First-principles data

According to r2SCAN meta-GGA, an unsupported 2.45-nm-thick nanosheet with (0001) faces, made of ditantalum nitride (P-3m1, trigonal) (15 atomic layers, both faces Ta-terminated and cut 1.26 Å above the next N layer, 300 K, current along [11-20], by projection on atomic spheres) has a share of the ballistic conductance (layer 7 from the top, Ta) of 9.3 % and a share of the ballistic conductance (layer 8 from the top, N) of 1.3 %.
According to r2SCAN meta-GGA, an isolated [010] nanowire with a diameter of 1.36 nm, made of palladium monosilicide (Pnma, orthorhombic) (34 atoms per repeat, as Pd17Si17, 300 K, current along the wire, by projection on atomic spheres) has a share of the ballistic conductance (on the undercoordinated atoms) of 65.0 %.
According to r2SCAN meta-GGA, a free-standing 1.88 nm thick (110) film of PtAl2 (Fm-3m) (9 atomic layers, 300 K, current along [1-10], by projection on atomic spheres) has a share of the ballistic conductance (layer 1 from the top, Al/Pt) of 10.9 %, a share of the ballistic conductance (layer 2 from the top, Al/Pt) of 10.7 %, a share of the ballistic conductance (layer 3 from the top, Al/Pt) of 10.9 %, a share of the ballistic conductance (layer 4 from the top, Al/Pt) of 11.4 % and a share of the ballistic conductance (layer 5 from the top, Al/Pt) of 12.1 %.
According to r2SCAN meta-GGA, a free-standing 1.12 nm thick (111) film of RuAl (Pm-3m) (13 atomic layers, both faces Al-terminated, with 6.5 Cl atoms/nm² adsorbed in an ordered layer on the top face, 300 K, current along [10-1], by projection on atomic spheres) has a share of the ballistic conductance (layer 11 from the top, Al) of 0.6 %.